First-principles data

According to PBEsol+D3(BJ), AsO6Sb3 [P2_1] (remark: doubtful: it includes the strain energy of another functional's geometry) has an E_mix (ref. As2O3 and Sb2O3, both P21/c) of -8.643 meV/atom.